DFT (r2SCAN) predicts that Ca4P6Rh7 (space group Im-3m) has a formation energy of -1.01 eV/atom.